Calculated properties

formula; system; theory; remark; shortest bond length Al-Al [Å]; longest bond length Al-Al [Å]; bond length Al-W (to the adsorbate) [Å]
bare Al(111); "surface Al atom (bonded to 9 Al, and to W of the adsorbate; level with the adsorbate-free surface's top heavy atom; one of 2 alike) beside the adsorbed product of the step WCl5 → WCl4* + Cl*, coverage 0.91 per nm²"; r2SCAN+rVV10; the product may have lower forms; 2.75; 3.01; 2.59